Simulation summary

HSE06@PBE gives InGaAlSb3 (space group Cm) (started as Cm (form 1)) a calculated E_g^dir of 0.679 eV.

HSE06@PBE gives HfPbO₄ (space group No. 65) a calculated E_g^dir of 2.248 eV.